Simulation summary

Zn12As7Te2 [#1], (001) surface by r²SCAN => surface energy σ 0.5 J/m2
cobalt nickel silicide CoNi7Si8 [#2], (-111) surface, spin polarisation off by r²SCAN => surface energy σ 1.9 J/m2
perovskite calcium tin oxide, (001) surface by r²SCAN => surface energy σ 1.4 J/m2
nickel palladium indium nitride Ni4Pd2In2N [#123], (001) surface, spin polarisation off by r²SCAN => surface energy σ 1.3 J/m2
calcium hafnium oxide Ca2Hf3O8 [#2], (122) surface by r²SCAN => surface energy σ 1.1 J/m2
LiY2CuSe4 [P21/c], (011) surface by r²SCAN => surface energy σ 0.4 J/m2
MgZnGaBr7 [Cc], (010) surface by r²SCAN => surface energy σ 0.1 J/m2
Sn4Ag3Na2K3O12 [#12], (001) surface by r²SCAN => surface energy σ 0.7 J/m2